According to r2SCAN, an O atom (bonded to 1 In and 3 Zn; to 2 In and 2 Zn without the defect; 2.93 Å from the defect) at interstitial H (charge -1; as H on metal; nearest metals Zn at 1.7 Å, Zn at 1.7 Å, In at 3.0 Å, In at 3.2 Å and Ga at 3.3 Å) in amorphous multicomponent oxide with In, Ga and Zn cations in a mole ratio of 3:1:2 (remark: not checked against measurements; a learned potential made the glass; the structure isn't a minimum in HSE06; usually not the lowest form at this charge; includes a lasting rearrangement of the glass; without the cell's charged background, about 0.2 eV higher per unit of positive charge; with the core hole its sign may differ) has an initial-state O 1s binding-energy shift (relative to its element's mean in the defect-free film) of 0.00 eV and an initial-state O 1s binding-energy shift (relative to the same atom without the defect) of 0.01 eV.
At the HSE06 level, La on Cd's site in zinc-blende CdS (space group F-43m) (remark: a further charge may be stable; this method missed its lab check) shows a highest stable charge of 1 e and a lowest stable charge of 0.00 e.
According to PBEsol, Mn on Ni's site in B2 NiAl (space group Pm-3m) (remark: not checked against measurements) has an isotropic principal value of the elastic dipole (positive if it expands the crystal) of 0.6 eV.
According to detailed balance with unit sticking on RPBE//rev-vdW-DF2, CpH adsorbed on Ru(10-15) (remark: the same calculation in rev-vdW-DF2 missed its lab check on binding energies) has a log10 of the desorption rate constant in s⁻¹ (200 °C) of 1.0, a log10 of the desorption rate constant in s⁻¹ (300 °C) of 3.8 and a log10 of the desorption rate constant in s⁻¹ (400 °C) of 5.8.
At the HSE06 on r2SCAN+rVV10 geometries level, a free-standing Hf$_{0.5}$Zr$_{0.5}$O$_2$ slab (parent phase: polar orthorhombic Pca21, orientation: (010), cation layers: 8) (polar axis c, Hf and Zr in alternate planes, in-plane lattice relaxed, with areas as cut, bare) (remark: not checked against measurements) shows a surface energy (mean of both faces) of 1.8 J/m², an energy relative to the bulk monoclinic (P21/c) phase of 442.3 meV per cation, an energy of the crystal that it was cut from relative to the bulk monoclinic (P21/c) phase of 66.5 meV per cation and a magnitude of the difference between its faces' vacuum levels of 0.00 eV.
According to DD-r2SCAN + one-dimensional multiphonon theory with HSE06 coupling, the ($\mathrm{In_{Hf}}$ + $\mathrm{V_{O}}$) complex in monoclinic HfO$_2$ (space group P2$_1$/c, No. 14) (on the O site with 3 Hf neighbours at a mean 2.08 Å, net spin 1 μB at charge +2 and 0 μB at charge +1) (remark: the host also self-traps holes; from an extrapolated curve; such values missed their lab check badly, and real capture can be far faster) has a direct multiphonon capture cross-section at 300 K (hole capture at charge +1) of 1.5e-17 cm².
According to LAK on r2SCAN geometries, an O atom (neighbours Ga at 1.87 Å (which has 4 O), Ga at 1.94 Å (4 O), Zn at 2.06 Å (4 O), Ga at 2.26 Å (5 O); 2.4 Å from the defect) at an O vacancy (charge +1; the missing O was bonded to 3 Ga; nearest metals Ga at 1.9 Å, Ga at 2.1 Å, Ga at 2.4 Å, Ga at 2.4 Å and Ga at 3.2 Å) in amorphous Ga-Zn oxide (Ga:Zn = 5:1) (remark: not checked against measurements; a learned potential made the glass; this form is never the stable one in HSE06) has an isotropic ¹⁷O hyperfine coupling of -53.8 MHz, a principal ¹⁷O hyperfine value (smallest in size) of -39.4 MHz, a principal ¹⁷O hyperfine value (middle in size) of -39.7 MHz and a principal ¹⁷O hyperfine value (largest in size) of -82.4 MHz.
According to harmonic transition-state theory on RPBE//rev-vdW-DF2, the reaction Al(CH3)Cl* → Al(CH3)* + Cl* on Al/Rh-terminated RhAl(110) has a log10 of the forward rate constant in s⁻¹ (200 °C) of 11.1, a log10 of the forward rate constant in s⁻¹ (300 °C) of 11.3, a log10 of the forward rate constant in s⁻¹ (400 °C) of 11.5 and a log10 of the backward rate constant in s⁻¹ (300 °C, per site at unit coverages) of 11.5.
At the r2SCAN level, the CsCl-type IrAl(110) / 4 atomic planes of bcc Ta(110) / CsCl-type IrAl(110) junction (listed from the bottom up, matched at 4:6:4 surface cells, strained by up to 3.1%, each crystal's close-packed rows turned from the last one's by 16° then 16°) (remark: an idealized interface) shows an interlayer spacing (between the Ta and the upper IrAl) of 2.36 Å, a shortest Ta-Al distance (between the Ta and the upper IrAl) of 2.80 Å and a shortest Ta-Ir distance (between the Ta and the upper IrAl) of 2.69 Å.
According to r2SCAN-D4//ωB97X-D3(BJ), the gas-phase electron–GaClI collision process yielding the GaI⁺ fragment ion, a neutral Cl atom and 2 free electrons (remark: not checked against measurements) has a thermochemical threshold energy at 0 K of 11.46 eV.
At the r2SCAN level, cleavage fracture on a (111) plane decorated with P_Si substitutional defects in Si (space group Fd-3m, No. 227) (1.95 P per nm² or 1 per 4 primitive cells of the plane, neutral cell, cut between atomic planes 2.36 Å apart, with P on the relaxed surface after cleaving) (remark: may depend on the slab's thickness; may be a surface state) shows a depth of the highest filled level below the vacuum level (of the face with P) of 5.00 eV.
According to RPBE, interstitial B in Co (space group Fm-3m) (ferromagnetic, most stable site, B next to 6 Co, B taken from B2H6 with release of H2) (remark: this method missed its lab check on heats of solution) has a solution energy (without zero-point energy) of 0.46 eV and a solution energy (with zero-point energy) of 0.15 eV.